Calculated properties

At the r2SCAN level, orthorhombic Ta5In3 (Cmmm, no. 65) shows a density of 13.68 g/cm³, a mean distance to the nearest neighbour of 2.910 Å, a lattice constant a of 8.973 Å, a lattice constant b of 8.994 Å, a lattice constant c of 3.758 Å and a mean distance from the Ta site to its 12 nearest neighbours of 3.006 Å.
According to rev-vdW-DF2, rhombohedral Sn2PSe2 (R-3m, no. 166) has a density of 5.772 g/cm³, a mean distance to the nearest neighbour of 2.755 Å, a lattice constant a of 3.914 Å, a lattice constant c of 27.73 Å and a mean distance from the Sn site to its 6 nearest neighbours of 2.765 Å.
At the PBEsol level, tetragonal Ca2ScIn9 (I4/mmm, no. 139) shows a density of 6.735 g/cm³, a mean distance to the nearest neighbour of 3.193 Å, a lattice constant a of 6.475 Å, a lattice constant c of 27.25 Å and a mean distance from the Sc site to its 12 nearest neighbours of 3.207 Å.
According to PBEsol, SmOF (P4/nmm) has a density of 8.315 g/cm³, a mean distance to the nearest neighbour of 2.324 Å, a lattice constant a of 3.465 Å, a lattice constant c of 6.167 Å and a mean distance from the O site to its 13 nearest neighbours of 2.738 Å. In the lab, SmOF (phase not stated) shows a density of 7.17 g/cm³.
According to r2SCAN, tetragonal FeOF (P41212, no. 92) (remark: not the ground state) has a density of 4.409 g/cm³, a mean distance to the nearest neighbour of 1.938 Å, a lattice constant a of 4.794 Å, a lattice constant c of 5.955 Å and a mean distance from the Fe site to its 6 nearest neighbours of 2.027 Å. When FeOF (rutile, P42/mnm) is measured, the density is 4.56 g/cm³ (X-ray density, X-ray cell).
According to r2SCAN, tetragonal YInOS2 (P4/nmm, no. 129) has a density of 4.886 g/cm³, a mean distance to the nearest neighbour of 2.362 Å, a lattice constant a of 3.867 Å, a lattice constant c of 12.90 Å and a mean distance from the S site to its first shell of neighbours of 2.664 Å.
According to r2SCAN, cubic ThRhAs (P-43m, no. 215) has a density of 10.04 g/cm³, a mean distance to the nearest neighbour of 2.696 Å and a lattice constant a of 6.472 Å.
According to r2SCAN+D3(BJ), orthorhombic Hf2S2TeSe (Pmc21, no. 26) has a density of 6.760 g/cm³, a mean distance to the nearest neighbour of 2.606 Å, a lattice constant a of 3.739 Å, a lattice constant b of 6.443 Å, a lattice constant c of 12.80 Å and a mean distance from the Hf site to its 6 nearest neighbours of 2.654 Å.
At the r2SCAN level, tetragonal Mg5NiIn (P4/mmm, no. 123) shows a density of 3.454 g/cm³, a mean distance to the nearest neighbour of 2.774 Å, a lattice constant a of 4.473 Å, a lattice constant c of 7.091 Å and a mean distance from the Ni site to its 8 nearest neighbours of 2.649 Å.
According to PBEsol, UPd2Pb2 (I4/mmm) has a density of 12.68 g/cm³, a mean distance to the nearest neighbour of 2.816 Å, a lattice constant a of 4.396 Å, a lattice constant c of 11.73 Å and a mean distance from the Pb site to its 5 nearest neighbours of 2.702 Å.
According to r2SCAN, orthorhombic Li2CaPH (Cmcm, no. 63) has a density of 1.919 g/cm³, a mean distance to the nearest neighbour of 2.133 Å, a lattice constant a of 3.977 Å, a lattice constant b of 10.39 Å, a lattice constant c of 7.196 Å and a mean distance from the Ca site to its 4 nearest neighbours of 2.755 Å.
At the r2SCAN level, rhombohedral BaScGa2O6 (R-3, no. 148) shows a density of 4.615 g/cm³, a mean distance to the nearest neighbour of 2.041 Å, a lattice constant a of 5.260 Å, a lattice constant c of 18.82 Å and a mean distance from the Ga site to its 3 nearest neighbours of 1.952 Å.
According to PBEsol, orthorhombic Co5Ni6Al (Immm, no. 71) has a density of 8.816 g/cm³, a mean distance to the nearest neighbour of 2.421 Å, a lattice constant a of 3.456 Å, a lattice constant b of 7.061 Å, a lattice constant c of 10.40 Å and a mean distance from the Co site to its 12 nearest neighbours of 2.459 Å.
At the r2SCAN level, trigonal Cu3Sn4 (P-3m1, no. 164) shows a density of 7.775 g/cm³, a mean distance to the nearest neighbour of 2.618 Å, a lattice constant a of 4.037 Å, a lattice constant c of 10.07 Å and a mean distance from the Cu site to its 6 nearest neighbours of 2.642 Å.
At the PBEsol level, monoclinic Li2UO3 (C2/m, no. 12) shows a density of 7.303 g/cm³, a mean distance to the nearest neighbour of 2.155 Å, a lattice constant a of 5.524 Å, a lattice constant b of 9.847 Å, a lattice constant c of 5.273 Å and a β of the conventional cell of 108.0 °.
According to PBEsol, tetragonal Fe2InSi (P4/mmm, no. 123) (antiferromagnetic order between adjacent (100) planes) has a density of 8.408 g/cm³ and a mean distance to the nearest neighbour of 2.463 Å.
At the r2SCAN level, orthorhombic Ni3B2 (Imma, no. 74) shows a density of 7.094 g/cm³, a mean distance to the nearest neighbour of 1.971 Å, a lattice constant a of 2.714 Å, a lattice constant b of 5.350 Å, a lattice constant c of 12.75 Å and a mean distance from the Ni site to its first shell of neighbours of 2.021 Å. Experimentally, Ni3B2 (phase not stated) has a density of 7.5 g/cm³ (pycnometric).
At the HSE06 level, trigonal Mg3Cd2BeSe6 (P3m1, no. 156) shows a density of 4.208 g/cm³, a mean distance to the nearest neighbour of 2.509 Å, a lattice constant a of 4.162 Å, a lattice constant c of 20.54 Å and a mean distance from the Be site to its 4 nearest neighbours of 2.415 Å.
At the r2SCAN level, tetragonal ZnCdTeSe (P4/mmm, no. 123) shows a density of 6.779 g/cm³, a mean distance to the nearest neighbour of 2.829 Å, a lattice constant a of 4.001 Å, a lattice constant c of 5.883 Å and a mean distance from the Zn site to its 6 nearest neighbours of 2.866 Å.
According to PBEsol, orthorhombic BaNiGe2 (Cmcm, no. 63) has a density of 6.750 g/cm³, a mean distance to the nearest neighbour of 2.626 Å, a lattice constant a of 4.554 Å, a lattice constant b of 17.30 Å, a lattice constant c of 4.262 Å and a mean distance from the Ge site to its first shell of neighbours of 2.473 Å.
At the PBEsol level, monoclinic Ge2BiSbSe6 (Cm, no. 8) shows a density of 6.598 g/cm³, a mean distance to the nearest neighbour of 2.760 Å, a lattice constant a of 21.84 Å, a lattice constant b of 3.919 Å, a lattice constant c of 5.584 Å and a β of the conventional cell of 90.19 °.
At the r2SCAN level, Mg2CdH6 (Fm-3m) shows a density of 3.311 g/cm³, a mean distance to the nearest neighbour of 2.050 Å, a lattice constant a of 6.946 Å and a mean distance from the Cd site to its 6 nearest neighbours of 1.932 Å.
According to PBEsol, cubic Cu2MnGa (Fm-3m, no. 225) has a density of 8.300 g/cm³, a mean distance to the nearest neighbour of 2.538 Å, a lattice constant a of 5.862 Å and a mean distance from the Cu site to its 8 nearest neighbours of 2.538 Å.
According to r2SCAN, Ba4Rh2AgAuN2 (P4/mmm) (P4/mmm order with 100% unlike pairs) has a density of 7.197 g/cm³ and a mean distance to the nearest neighbour of 2.599 Å.
At the HSE06 level, rhombohedral NaLuTe2 (R-3m, no. 166) shows a density of 6.099 g/cm³, a mean distance to the nearest neighbour of 3.092 Å, a lattice constant a of 4.352 Å, a lattice constant c of 22.57 Å and a mean distance from the Na site to its 6 nearest neighbours of 3.239 Å.
At the r2SCAN level, cubic Pd3Al (Fm-3m, no. 225) shows a density of 9.819 g/cm³, a mean distance to the nearest neighbour of 2.669 Å, a lattice constant a of 6.164 Å and a shortest distance from Pd to another atom of 2.669 Å.
According to r2SCAN, cubic PtZn7 (Fm-3m, no. 225) (under biaxial strain of +0.5% in the (110) plane) (remark: doubtful: the k-mesh, or the interpolation on it, may be too coarse) has a density of 9.616 g/cm³, a mean distance to the nearest neighbour of 2.693 Å, a shortest distance from Pt to its first shell of neighbours of 2.693 Å and a strain normal to the (110) plane of -0.487 %.
According to r2SCAN+D3(BJ), trigonal WMo3S7Te (P3m1, no. 156) has a density of 6.088 g/cm³, a mean distance to the nearest neighbour of 2.432 Å, a lattice constant a of 3.210 Å, a lattice constant c of 25.17 Å and a mean distance from the W site to its 6 nearest neighbours of 2.415 Å.
According to r2SCAN+rVV10, rhombohedral Ta5Si2C7 (R3m, no. 160) has a density of 10.35 g/cm³, a mean distance to the nearest neighbour of 1.924 Å, a lattice constant a of 2.827 Å, a lattice constant c of 72.72 Å and a mean distance from the Ta site to its first shell of neighbours of 2.730 Å.
At the HSE06 level, tetragonal Yb4Bi2O (I4/mmm, no. 139) shows a density of 10.59 g/cm³, a mean distance to the nearest neighbour of 2.666 Å, a lattice constant a of 4.667 Å, a lattice constant c of 16.22 Å and a mean distance from the Bi site to its 9 nearest neighbours of 3.282 Å.
At the PBEsol level, Heusler TiCo2Al (Fm-3m, no. 225) (uniaxial strain ε = +2% along [001]) shows a density of 6.660 g/cm³, a mean distance to the nearest neighbour of 2.499 Å, a shortest distance from Ti to its first shell of neighbours of 2.499 Å, a longest distance from Ti to its first shell of neighbours of 2.499 Å and a mean transverse strain of -0.685 %.
According to r2SCAN, AgCu2Sb4 (R-3m) has a density of 7.613 g/cm³, a mean distance to the nearest neighbour of 2.706 Å, a lattice constant a of 4.209 Å, a lattice constant c of 30.79 Å and a mean distance from the Sb site to its first shell of neighbours of 2.833 Å.